First-principles data

Within DFT (PBEsol), Cd3Tb2Si3O12 (Ia-3d, cubic) is found to have an electronic contribution to the dielectric constant of 3.99, a frequency of the lowest Γ-point optical mode of -23 cm-1 and a frequency of the highest optical mode at the Γ point (LO–TO splitting included) of 947 cm-1.
Within HSE06 hybrid DFT, InRbO2 (R-3m, rhombohedral) is found to have an electronic contribution to the dielectric constant of 3.60, a frequency of the lowest Γ-point optical mode of 77 cm-1 and a frequency of the highest optical mode at the Γ point (LO–TO splitting included) of 513 cm-1.
Al3Ca4NaO9 (R-3, rhombohedral) was studied in r2SCAN meta-GGA, where its electronic contribution to the dielectric constant equals 3.02, its lowest optical phonon frequency equals -108 cm-1 and its frequency of the highest optical mode at the Γ point (LO–TO splitting included) equals 943 cm-1.
VInO4 (I4_1/amd, tetragonal) was studied in r2SCAN meta-GGA, where its electronic contribution to the dielectric constant equals 4.44, its lowest optical phonon frequency equals 47 cm-1, its frequency of the highest optical mode at the Γ point (LO–TO splitting included) equals 953 cm-1 and its Reststrahlen band width (Re ε < 0) within 770–1250 cm⁻¹ equals 156 cm-1.
Within r2SCAN meta-GGA, Cs2AlH5 (P4/mmm) is found to have an electronic contribution to the dielectric constant of 3.02, a frequency of the lowest Γ-point optical mode of 54 cm-1 and a frequency of the highest optical mode at the Γ point (LO–TO splitting included) of 1510 cm-1.
NbBiPb2O6 (R3, rhombohedral) was studied in HSE06 hybrid DFT, where its electronic contribution to the dielectric constant equals 5.22, its frequency of the lowest Γ-point optical mode equals 44 cm-1 and its frequency of the highest optical mode at the Γ point (LO–TO splitting included) equals 790 cm-1.
Within r2SCAN meta-GGA, Ti2ZrO6 (I-42d, tetragonal) is found to have an electronic contribution to the dielectric constant of 5.87, a lowest optical phonon frequency of 61 cm-1, a frequency of the highest optical mode at the Γ point (LO–TO splitting included) of 807 cm-1, a maximum refractive index n over all polarization directions of 2.54 and a max. principal BEC of Zr of 6.89 e.
Within r2SCAN meta-GGA, Nb2MgSr3O9 (P-3m1, trigonal) is found to have an electronic contribution to the dielectric constant of 4.25, a frequency of the lowest Γ-point optical mode of -40 cm-1 and a frequency of the highest optical mode at the Γ point (LO–TO splitting included) of 856 cm-1.
Within r2SCAN meta-GGA, HoCuGeCl6 (R3) is found to have an electronic contribution to the dielectric constant of 3.75, a frequency of the lowest Γ-point optical mode of 52 cm-1, a frequency of the highest optical mode at the Γ point (LO–TO splitting included) of 299 cm-1 and a mean wavenumber of the polar vibrational modes of 91 cm-1.
sulvanite-type TaCu3Se4 (P-43m, cubic) was studied in r2SCAN meta-GGA, where its electronic contribution to the dielectric constant equals 6.56, its frequency of the lowest Γ-point optical mode equals 75 cm-1 and its maximum phonon frequency ω_max equals 284 cm-1.
In the lab, Sc2O3 (Ia-3) shows an electronic permittivity of 4 (from n squared). cubic Sc2O3 (Ia-3, cubic) was studied in r2SCAN meta-GGA, where its electronic contribution to the dielectric constant equals 4.26, its lowest optical phonon frequency equals 165 cm-1, its frequency of the highest optical mode at the Γ point (LO–TO splitting included) equals 719 cm-1, its maximum refractive index n over all polarization directions equals 2.06 and its max. principal BEC of Sc equals 4.33 e.
ScLiTe2 (P3m1, trigonal) was studied in r2SCAN meta-GGA, where its electronic contribution to the dielectric constant equals 7.78.